Task: estimate the r2SCAN result for AgRu2Hf3 in P4/mmm.
Answer: dip position in the reflection spectrum 410 nm and reflectance at the local minimum of the reflection spectrum 40 %